Calculated properties

Calculations on an O atom (bonded to 1 In, 1 Ga and 2 Zn; to 2 In and 2 Zn without the defect; 3.47 Å from the defect) at an O vacancy holding one H (charge +1; as H on metal; the missing O was bonded to 1 In, 1 Ga and 2 Zn; nearest metals Ga at 1.9 Å, Zn at 2.0 Å, In at 2.1 Å, Zn at 2.6 Å and Ga at 3.5 Å) in melt-quenched amorphous InGaZnO4 (quench rate 270 K/ps) with HSE06 on r²SCAN geometries (remark: such values missed their lab check; a learned potential made the glass) yield an oxygen-17 quadrupolar coupling C_Q of -1.96 MHz.